Computed values

DFT-r2SCAN predicts that near-interfacial O_i defect in an a-Al₂O₃/a-InGa₃Zn₂O₈ stack (2.9 Å into the amorphous Al2O3 from interface 2, bonded to 2 O at charge +2, bonded to 3 Al at charge -2) (remark: one site in one model; the same calculation in HSE06 missed its lab check) has an effective correlation energy U for defect charge q = +1 of 1.07 eV, an effective correlation energy U for defect charge q = 0 of 0.57 eV and an effective correlation energy U for defect charge q = -1 of 0.24 eV.
HISS predicts that interstitial H near the Si₃N₄/Al₀.₂₅Ga₀.₇₅N interfaces on both polar faces (1.4 Å into the amorphous Si3N4 from interface 1, the metal face, (0001), of Al0.25Ga0.75N against Si3N4, bonded to 1 N at charge +1, bonded to 1 Si at charge -1) (remark: one site in one model; the defect moves or rebonds away from this site; the H stays a proton, with its electrons on the stack's own atoms; the same calculation in HSE06 missed its lab check) has an effective correlation energy U for defect charge q = 0 of -1.79 eV.
DD-PBE0 predicts that the N_O defect in a-In-Ga-Zn-O with a cation ratio of In:Ga:Zn = 1:3:2 (at an O site originally bonded to Ga at 1.89 Å, Zn at 1.99 Å, Zn at 1.99 Å, Zn at 2.00 Å) (remark: a learned potential made the glass; not checked against measurements, and a related check on crystals missed; a single hole may be bound too weakly; one site in one model) has an effective correlation energy U of -0.54 eV.
DFT-r2SCAN gives the N_O defect in a-In-Ga-Zn-O with a cation ratio of In:Ga:Zn = 2:3:1 (mean over sites) (remark: a learned potential made the glass; not checked against measurements, and a related check on crystals missed; a single hole may be bound too weakly) an effective correlation energy U of -0.02 eV.
DFT-r2SCAN predicts that C on Si's site near the interface of nitrided SiO2 on 4H-SiC(11-20) (6.8 Å into the 4H-SiC from interface 2, at a site bonded to 4 C) (remark: one site in one model; the same calculation in HSE06 missed its lab check) has an effective correlation energy U for defect charge q = 0 of 4.14 eV.
DFT-HSE06 gives interstitial O in amorphous In-Ga-Zn oxide (In:Ga:Zn = 3:2:1) (at a site where it rests at charge 0 as a peroxide ion, with O bonded to In at 2.13 Å, and O bonded to In at 2.26 Å, In at 2.36 Å, In at 2.37 Å) (remark: a learned potential made the glass; not checked against measurements, and a related check on crystals missed; a single hole may be bound too weakly; one site in one model) an effective correlation energy U of -1.58 eV.
HISS gives the N_O defect in a-In-Ga-Zn-O with a cation ratio of In:Ga:Zn = 3:1:2 (at an O site originally bonded to Ga at 1.85 Å, Zn at 2.02 Å, Zn at 2.05 Å, In at 2.11 Å) (remark: a learned potential made the glass; not checked against measurements, and a related check on crystals missed; a single hole may be bound too weakly; one site in one model; includes a lasting rearrangement of the glass) an effective correlation energy U of -0.33 eV.
DFT-r2SCAN predicts that V_O near the SiO₂/Si(001) interface (0.6 Å into the amorphous SiO2 from interface 2, at a site bonded to 2 Si) (remark: one site in one model; the same calculation in HSE06 missed its lab check) has an effective correlation energy U for defect charge q = +1 of -1.28 eV.